RPBE run on Ag diffusion along the Σ5 (310)[001] symmetric tilt grain boundary in bcc Mo (remark: the same calculation in r2SCAN missed its lab check) finished: segregation energy relative to the most stable site in bulk Mo (negative = favourable) = -0.69 eV